amorphous SiO₂ surface with an OH density of 4.1 nm⁻², reaction [C5H13O2Si]* + Ru(PhEt)(Et-chd) → [C5H13O2Si]Ru(PhEt)* + Et-chd (Ru(PhEt)(Et-chd) = (1-ethyl-1,4-cyclohexadiene)(ethylbenzene)ruthenium) at a full inhibitor layer of trimethoxy(propyl)silane (bound by Si(nPr)(OMe)3 + H* → SiC5H13O2* + CH4O; 2.8 per nm²), 1.45 nm² supercell / optB88-vdW//r2SCAN+rVV10 (remark: not checked against measurements; crowded by its periodic images; from a constrained structure, not a true saddle; one patch of a glass that a learned potential made; the constraint may raise the top; the slab has a lower form; the true top may be higher) / transition-state energy relative to the adsorbed state: 2.85 eV
gas-phase dissociation GaMe2(NSi2H6) → GaMe2 + NSi2H6 / r2SCAN-D4//ωB97X-D3(BJ) (remark: not checked against measurements) / 0 K bond dissociation energy: 4.05 eV
low-density non-crystalline InGaZnO₄ (mass density 5.53 g/cm³), O atom (bonded to 3 Ga; 2.67 Å from the defect) at an O vacancy holding two H (charge 0; as two H on metals; the missing O was bonded to 1 In and 2 Ga; nearest metals Ga at 1.6 Å, In at 2.2 Å, Ga at 2.5 Å, Zn at 2.9 Å and Ga at 3.6 Å) / LAK on r2SCAN geometries (remark: such values missed their lab check; a learned potential made the glass) / oxygen-17 quadrupolar coupling C_Q: 4.78 MHz
bare C54-TiSi2(001), reaction Ru(chd)(CO)3 → C9H7O3Ru* + H* (by C-H scission; Ru(chd)(CO)3 = tricarbonyl(1,3-cyclohexadiene)ruthenium), 1.57 nm² cell / optB88-vdW//r2SCAN+rVV10 (remark: not checked against measurements; the product is barely a minimum; the slab has a lower form) / reaction energy with the products still adsorbed, referenced to the separated reactants: -1.98 eV
elementary step AlH₃* + * → AlH₂* + H* on Al₃Ta(110) with Al termination / r2SCAN+rVV10//rev-vdW-DF2 (remark: the same calculation in rev-vdW-DF2 missed its lab check; the top lies below the separated reactants or products) / intrinsic activation energy of the surface step, from the adsorbed reactant: 0.62 eV / saddle-point energy with respect to the gaseous reactant: -1.81 eV
MeSH adsorbed on fluorinated α-Al2O3(0001), with 15.3 bridging F per nm², coverage 0.73 per nm², intact / ωB97M-V//r2SCAN+rVV10 (remark: not checked against measurements) / adsorption energy, defined as E(adsorbate/surface) − E(surface) − E(free adsorbate): -0.25 eV
bare Cu(111) surface, Cl atom (bonded to Al, and to Cu of the surface; one of 2 alike) of intact adsorbed AlCl3, surface coverage 1.14 nm⁻² / r2SCAN on r2SCAN+rVV10 geometries / Bader charge on Cl in the ground state: -0.74 e / Bader charge on Cl in the core-hole state, including the charge of the hole: -0.08 e / gain in QTAIM electron population of the adsorbate due to the core hole (exaggerates the charge transfer): 0.60
clean Cu(111) compared with amorphous Ta₂O₅ with an OH density of 4.7 nm⁻², initial uptake of HfCl4 after the inhibitor 3-hexyne (100 Pa; a layer with a one-molecule gap in each cell wherever it stays), precursor pressure of 10 Pa / transition-state theory on optB88-vdW//r2SCAN+rVV10 (no better than guessing on published processes) (remark: r2SCAN+rVV10 missed its lab check on sticking probabilities; first steps on ideal surfaces, not a film's selectivity; one patch of a glass that a learned potential made; the limits are for a further step that takes 1 s or no time; the slab has a lower form; this approach missed its lab check on selectivity; uptake on Ta2O5 may be too high) / lower bound on log10(r_uptake on Cu(111) / r_uptake on Ta₂O₅) at 150 °C: -8.1 / lower bound on log10(r_uptake on Cu(111) / r_uptake on Ta₂O₅) at 250 °C: -9.6 / lower bound on log10(r_uptake on Cu(111) / r_uptake on Ta₂O₅) at 350 °C: -10.6 / log10(uptake rate on Cu(111) / uptake rate on Ta₂O₅) at 150 °C, upper limit: 0.0 / log10(uptake rate on Cu(111) / uptake rate on Ta₂O₅) at 250 °C, upper limit: 0.0 / log10(uptake rate on Cu(111) / uptake rate on Ta₂O₅) at 350 °C, upper limit: 0.0